Computed values

At the RPBE ΔSCF on r2SCAN+rVV10 geometries level, a W atom (bonded to O and 4 Cl, and to 4 Mo of the surface) of intact adsorbed WOCl4 on bare Mo(110) (coverage 0.89 per nm²) (remark: not checked against measurements; partly dissociated, with a bond stretched by over 18%; at best metastable, as a reacted form is lower; less sure for a transition metal in a compound) shows a core-level W 4f7/2 binding-energy shift (relative to W bonded to O and 4 Cl in gaseous WOCl4, after adding the adsorbate-free surface's work function) of -6.18 eV. According to r2SCAN ΔSCF on r2SCAN+rVV10 geometries, a W atom (in F5W; bonded to 5 F, and to O of the surface) of the adsorbed product of the step WF6 → WF5* + F* on Ru(0001)-(2×2) with 0.25 ML of O in hcp sites (surface coverage 0.99 nm⁻²) (remark: not checked against measurements; the product may have lower forms; less sure for a transition metal in a compound) has a core-level W 4f7/2 binding-energy shift (relative to W bonded to 6 F in gaseous WF6, after adding the adsorbate-free surface's work function) of -6.09 eV, an initial-state part of the W 4f7/2 shift (relative to W bonded to 6 F in gaseous WF6, after adding the adsorbate-free surface's work function) of -1.70 eV and a final-state (screening) part of the W 4f7/2 shift (relative to W bonded to 6 F in gaseous WF6, after adding the adsorbate-free surface's work function) of -4.39 eV. According to PBEsol ΔSCF on r2SCAN+rVV10 geometries, a W atom (in C12H30N4W; bonded to 4 N, and to N of the surface) of reacted W(NtBu)2(NMe2)2 (split into C10H24N3W (on N and Ta) and C2H6N (on Ta)) on bare cubic TaN(100), distorted (coverage 0.65 per nm²) (remark: not checked against measurements; the thin slab distorts; the surface is metastable, as it has a lower form; the slab is probably too thin, so it may be 0.4 eV off; other products may be lower; less sure for a transition metal in a compound) has a core-level W 4f7/2 binding-energy shift (relative to W bonded to 4 N in gaseous W(NtBu)2(NMe2)2, after adding the adsorbate-free surface's work function) of -1.97 eV. At the HSE06 ΔSCF on r2SCAN+rVV10 geometries level, a W atom (in F5W; bonded to 5 F, and to S of the surface) of the adsorbed product of the step S-H* + WF6 → S-WF5* + HF on Ge(100)-(2×1) with one SH and one H coadsorbed on each dimer in a non-alternating arrangement along the row (surface coverage 0.78 nm⁻²) (remark: not checked against measurements; the product may have lower forms; less sure, as electrons probably drifted into a level that the hole pulls down; less sure for a transition metal in a compound) shows a core-level W 4f7/2 binding-energy shift (relative to W bonded to 6 F in gaseous WF6) of -5.56 eV. According to PBEsol ΔSCF on r2SCAN+rVV10 geometries, a W atom (bonded to O and 4 Cl, and to Si and Co of the surface) of intact adsorbed WOCl4 on bare CoSi2(111), ending in a Si-Co-Si trilayer (coverage 0.91 per nm²) (remark: not checked against measurements; partly dissociated, with a bond stretched by over 18%; at best metastable, as a reacted form is lower; less sure for a transition metal in a compound) has a core-level W 4f7/2 binding-energy shift (relative to W bonded to O and 4 Cl in gaseous WOCl4, after adding the adsorbate-free surface's work function) of -4.92 eV. At the PBEsol ΔSCF on r2SCAN+rVV10 geometries level, a W atom (in F4W; bonded to 4 F, and to 2 N of the surface) of reacted WF6 (split into F4W (on N) and 2 × F (on Si)) on clean β-Si3N4(10-10) slab (surface coverage 0.76 nm⁻²) (remark: not checked against measurements; other products may be lower; less sure, as electrons probably drifted into a level that the hole pulls down; less sure for a transition metal in a compound) shows a core-level W 4f7/2 binding-energy shift (relative to W bonded to 6 F in gaseous WF6) of -3.74 eV. According to r2SCAN ΔSCF on r2SCAN+rVV10 geometries, a W atom (in F5W; bonded to 5 F, and to O of the surface) of the adsorbed product of the step O-H* + WF6 → O-WF5* + HF on GaAs(110), with one OH on each top Ga and one H on each top As (coverage 0.74 per nm²) (remark: not checked against measurements; the surface is metastable, as it has a lower form; the product may have lower forms; less sure, as electrons probably drifted into a level that the hole pulls down; less sure for a transition metal in a compound) has a core-level W 4f7/2 binding-energy shift (relative to W bonded to 6 F in gaseous WF6) of -4.76 eV and a final-state (screening) part of the W 4f7/2 shift (relative to W bonded to 6 F in gaseous WF6) of -3.02 eV.